Nb6FeAs2 [P-62m], (10-10) surface, 6.1 Å film by r2SCAN+rVV10 → surface energy σ 2.1 J m-2
Au5Cu [P-62m], (10-10) surface, 17.0 Å film by PET-OMat-S (machine-learned potential) → surface energy σ 0.9 J m-2
NaReF₆ [Fm-3m, no. 225], (0 0 1)-oriented surface, 4.2 Å film by DFT-r2SCAN → surface energy σ 0.1 J m-2
NbVMo3 [Cmcm], (001) surface, 6.6 Å film by BEEF-vdW (remark: doubtful: it includes the strain energy of another functional's geometry) → surface energy σ 2.8 J m-2
Hf₂Zn [I4/mmm, no. 139], (1 0 0)-oriented surface, 8.0 Å film by DFT-PBEsol → surface energy σ 2.1 J m-2
Ru₂Pt₃ [R-3m, no. 166], (10-11)-oriented surface, 4.7 Å film by MACE-MPA-0 (machine-learned potential) → surface energy σ 2.2 J m-2
Cu₇GaAl₄ [P-1, no. 2], (0 0 1)-oriented surface, 19.0 Å film by HISS (remark: doubtful: it includes the strain energy of another functional's geometry) → surface energy σ 1.1 J m-2
WInO₄ [Cmmm, no. 65], (0 1 0)-oriented surface, 14.1 Å film by r2SCAN+rVV10 → surface energy σ 1.0 J m-2
Cu₄Al₃ [R3m, no. 160], (11-20)-oriented surface, 4.1 Å film by DFT-HSE06 (remark: doubtful: it includes the strain energy of another functional's geometry) → surface energy σ 1.3 J m-2
t-HfO₂, (1 0 1)-oriented surface, 14.6 Å film by SevenNet-l3i5 (machine-learned potential) → surface energy σ 1.1 J m-2
Sm₂O₂S [P-3m1, no. 164], (10-11)-oriented surface, 5.9 Å film by PET-OMat-S (machine-learned potential) → surface energy σ 1.4 J m-2
Hf₂N₂Se [P6₃/mmc, no. 194], (11-20)-oriented surface, 7.2 Å film by DFT-HSE06 → surface energy σ 1.4 J m-2
WTiSi2 [Pmn21], (100) surface, 4.0 Å film by DFT (LDA) (remark: doubtful: it includes the strain energy of another functional's geometry) → surface energy σ 2.3 J m-2
Ti₄Pd [I4/mmm, no. 139], (0 0 1)-oriented surface, 8.5 Å film by DFT-r2SCAN → surface energy σ 1.7 J m-2
Sc₆IrAs₂ [P-62m, no. 189], (10-10)-oriented surface, 12.6 Å film by DFT-r2SCAN → surface energy σ 0.9 J m-2
AgCuSb [P4/nmm, no. 129], (0 0 1)-oriented surface, 12.6 Å film by r2SCAN+SOC → surface energy σ 0.5 J m-2